Computed values

* Ba₂BiSb₂ (space group #71): r2SCAN+rVV10 states at the Fermi level per eV per atom of its element (Ba 5d) 0.21, states at the Fermi level per eV per atom of its element (Bi 6s) 0.031, states at the Fermi level per eV per atom of its element (Bi 6p) 0.58, states at the Fermi level per eV per atom of its element (Sb 5s) 0.060, states at the Fermi level per eV per atom of its element (Sb 5p) 0.45
* TaMnPt₂ (space group #123): r²SCAN states at the Fermi level per eV per atom of its element (Ta 5d) 0.35, states at the Fermi level per eV per atom of its element (Mn 3d) 0.29, states at the Fermi level per eV per atom of its element (Pt 5d) 0.14
* Y₂Ni₄IrGa₃ (space group #115): r²SCAN states at the Fermi level per eV per atom of its element (Y 4d) 0.71, states at the Fermi level per eV per atom of its element (Ni 3d) 0.76, states at the Fermi level per eV per atom of its element (Ir 5d) 1.28, states at the Fermi level per eV per atom of its element (Ga 4s) 0.078, states at the Fermi level per eV per atom of its element (Ga 4p) 0.41
* SrTaRh₂ (space group #123): r²SCAN states at the Fermi level per eV per atom of its element (Sr 4d) 0.71, states at the Fermi level per eV per atom of its element (Ta 5d) 1.05, states at the Fermi level per eV per atom of its element (Rh 4d) 0.50
* La₂RhGa₄Sn₂ (space group #139): r²SCAN states at the Fermi level per eV per atom of its element (La 5d) 0.53, states at the Fermi level per eV per atom of its element (La 4f) 0.16, states at the Fermi level per eV per atom of its element (Rh 4d) 0.50, states at the Fermi level per eV per atom of its element (Ga 4s) 0.083, states at the Fermi level per eV per atom of its element (Ga 4p) 0.22, states at the Fermi level per eV per atom of its element (Sn 5s) 0.054
* Ti₆MnSn₂ (space group #189): r²SCAN states at the Fermi level per eV per atom of its element (Ti 3d) 0.74, states at the Fermi level per eV per atom of its element (Mn 3d) 0.70, states at the Fermi level per eV per atom of its element (Sn 5s) 0.010, states at the Fermi level per eV per atom of its element (Sn 5p) 0.11
* KZn3(CO3)4 (space group R32): r²SCAN states at the Fermi level per eV per atom of its element (Zn 3d) 0.12, states at the Fermi level per eV per atom of its element (C 2p) 0.002, states at the Fermi level per eV per atom of its element (O 2p) 0.43
* Ca2MnPd3Sb4 (space group P-4m2): r²SCAN states at the Fermi level per eV per atom of its element (Ca 3d) 0.17, states at the Fermi level per eV per atom of its element (Mn 3d) 0.39, states at the Fermi level per eV per atom of its element (Pd 4d) 0.30, states at the Fermi level per eV per atom of its element (Sb 5s) 0.047, states at the Fermi level per eV per atom of its element (Sb 5p) 0.41